First-principles data

LDA gives a SnMgSSe(112̄0) slab (R3m) (5.9 Å film) a conduction band minimum below the vacuum level of 3.52 eV.
PBE0@PBE predicts that a Na₃PS₄(001) slab (I4̄3m) (17.3 Å film) has a conduction band minimum below the vacuum level of 2.57 eV.
r2SCAN+rVV10 gives a 2D form of MoO₃-II (P2₁/m) (3 layers) a conduction band minimum below the vacuum level of 6.59 eV. Experiment gives MoO3 (Pnma) an electron affinity of 6.4 eV.
PBEsol gives a Ga₂InP₃(112̄0) slab (P3m1) (3.9 Å film) a conduction band minimum below the vacuum level of 3.76 eV.
PBE0@PBE predicts that the (001) surface of clinopyroxene MgGeO3 (C2/c) (10.2 Å film) has a conduction band minimum below the vacuum level of 2.92 eV.
LDA gives a (100) thin film of Ga₅As₂Sb₃ (about 8 Å thick ({110} on the underlying cubic axes), with N for the outermost As) a conduction band minimum below the vacuum level of 4.06 eV.
PBE predicts that P substituting for S in a sheet of WSSe (1 in 12) (remark: doubtful) has a conduction band minimum below the vacuum level of 5.43 eV.
r2SCAN+D3(BJ) gives a 2D form of Ga₅InTe₆ (Cm) (1 layer) a conduction band minimum below the vacuum level of 3.48 eV.